Formula  Symmetry  Case  experiment  Theory  Remark  Result
ordered Rb0.75Na0.25O2  I-42m, #121  -  -  r²SCAN+rVV10  -  volume 18.1 Å³ per atom
As4Se4  P21/c, #14  -  formation enthalpy = -154 kJ/mol (monoclinic, 298.15 K)  HSE06+D3  -  energy of formation -0.08 eV per atom
CuBi  Pmma, #51  -  -  r²SCAN+rVV10  -  mean energy of a set of vacancies 0.67 eV
Zn2FeCr3O8  R-3m, #166  (11-23) slab  -  r²SCAN  may be polar  surface energy 1.73 J/m²
Cd2Zn2TeSe3  C2, #5  (30-1) slab  -  r²SCAN  -  ionization potential 5.76 eV
Ca2Hg7  P-3m1, #164  -  -  r²SCAN  -  net moment 0.00 μB per atom
Hf6CN2  P-31m, #162  (3-1-21) slab  -  r²SCAN  -  work function 3.50 eV
Lu2CSe  P63/mmc  -  -  r²SCAN  -  bulk modulus 112 GPa
SmAlGe2O7  P21/c, #14  (10-1) slab  -  r²SCAN  -  surface energy 1.20 J/m²
Zr2Ag3  P4/nmm, #129  -  -  r²SCAN+rVV10  -  largest atomic moment 0.32 μB; magnetisation 0.00 T; size of the spin polarisation at Fermi level 0.00 %; lead of parallel spins over the best other order -4 meV per magnetic atom
Sr2Bi  I4/mmm, #139  (110) slab  -  r²SCAN  perhaps lowered by a distortion  surface energy 0.44 J/m²
As2Te2Se  R-3m, #166  -  -  r²SCAN+rVV10  -  net moment 0.00 μB per atom
Gd2Mo4O15  P-1  -  -  r²SCAN  -  calculated band gap 2.80 eV
MgZnSi2P4  I-4, #82  -  -  r²SCAN  -  net moment 0.00 μB per atom
In2TeO6  P321, #150  -  -  HSE  -  calculated band gap 3.09 eV
Ta2Mn3Si  P63/mmc  -  -  r²SCAN  -  density 11.39 g/cm³; energy above competing phases -14 meV/atom; cohesive energy 5.37 eV/atom; states at Fermi level 0.74 per eV per atom
SrPb3S4  R-3m, #166  -  -  optB86b-vdW  -  volume 26.7 Å³ per atom
ordered Hf0.75Ti0.25O2  P-1, #2  -  -  r²SCAN, of the electrons alone, at long wavelengths  -  birefringence 0.107; refractive index 2.245
Li2ZnSiTe4  I-42m, #121  -  -  HSE  -  calculated band gap 1.82 eV
V2C  Pbcn  interstitial Cl  -  r²SCAN  with one C atom pushed out of its site  volume that one added Cl atom takes up 13.3 Å³
Y2Ni15Cu2  R-3m  (12-32) surface  -  r²SCAN  -  surface energy 2.12 J/m²
In31AsTe32S16  Cm  -  -  HSEsol  -  calculated band gap with spin-orbit coupling 1.36 eV; density 5.30 g/cm³; energy above competing phases 53 meV/atom
MgZnSi2As4  I-4, #82  substitutional B impurity at the Si site  -  r²SCAN, against HSE06's band edges  -  defect's donor level, below the conduction-band bottom 1.77 eV; defect's deepest level, from the nearer band edge 0.04 eV; defect's acceptor level, above the valence-band top 0.04 eV
CsPd2In9  P6/mmm, #191  -  -  r²SCAN+rVV10  -  elongation of the equilibrium shape 1; flatness of the equilibrium shape 1; share of the equilibrium shape on its main form of face 40 %; mean surface energy of the equilibrium shape 0.64 J/m²; formation energy of a 5 nm particle -0.200 eV per atom; sphericity of the equilibrium shape 0.96